DFT results

## rock-salt titanium(III) nitride (Fm-3m)
DFT-PBEsol results
D(E) averaged from about 0.2 eV below to about 0.2 eV above EF: 0.401 states/eV per atom
Fermi-surface average of vF: 7.327 10⁵ m/s
G_VRH: 199.4 GPa
VRH-averaged elastic modulus E: 489.9 GPa
C11: 640.2 GPa
C12: 131.1 GPa
experimental value: shear modulus = 173 GPa (Brillouin scattering), Young's modulus = 350 GPa, C11 = 631 GPa (cubic), C12 = 165 GPa (cubic)

## CrPI (P-6m2)
DFT-PBE results
D(E) averaged from about 0.2 eV below to about 0.2 eV above EF: 0.647 states/eV per atom
spin polarisation near the Fermi level: 56.71 %
maximum site-projected spin moment: 3.374 μ_B

## technetium(IV) oxide (TcO2) (P42/mnm)
DFT (r2SCAN) results
D(E) averaged from about 0.2 eV below to about 0.2 eV above EF: 0.620 states/eV per atom

## Co2CuAl (P4/mmm)
r2SCAN+rVV10 results
D(E) averaged from about 0.2 eV below to about 0.2 eV above EF: 0.805 states/eV per atom
Fermi-surface average of vF: 2.988 10⁵ m/s
spin polarisation near the Fermi level: -51.75 %
maximum site-projected spin moment: 1.165 μ_B